HSE06//r²SCAN+rVV10 predicts that bromine-modified β-Si3N4(10-10), obtained from the clean surface by replacing 0.8 N/nm² with 3 Br apiece (periodic surface cell, 1.32 nm² in area) (remark: a rebuilt layer, which a real surface needn't reach) has an energy of the highest occupied electronic state in the slab's upper half, with the vacuum level at zero of -6.92 eV and a conduction band edge of the slab's upper half on the absolute (vacuum) scale of -2.60 eV.
r²SCAN+rVV10 predicts that Br-substituted m-WO3(001), initially bare, with 1.8 O per nm² removed and 2 Br added for each (periodic surface cell, 1.08 nm² in area) has an energy of the highest occupied electronic state in the slab's upper half, with the vacuum level at zero of -7.44 eV and a conduction band edge of the slab's upper half on the absolute (vacuum) scale of -6.49 eV.
HSE06//r²SCAN+rVV10 gives the fluorinated rutile TiO2 (110) surface in reconstructed form, terminal and bridging F present, with 2.6 O per nm² replaced by 2 F each (periodic surface cell, 1.15 nm² in area) (remark: a rebuilt layer, which a real surface needn't reach; sensitive to the slab's thickness) an energy of the highest occupied electronic state in the slab's upper half, with the vacuum level at zero of -10.05 eV and a conduction band edge of the slab's upper half on the absolute (vacuum) scale of -5.59 eV.
HSE06//r²SCAN+rVV10 gives initially clean Cu2O(111) with 9.7 adsorbed HBr molecules per nm² (periodic surface cell, 1.24 nm² in area) (remark: a rebuilt layer, which a real surface needn't reach) an energy of the highest occupied electronic state in the slab's upper half, with the vacuum level at zero of -6.21 eV and a conduction band edge of the slab's upper half on the absolute (vacuum) scale of -3.59 eV.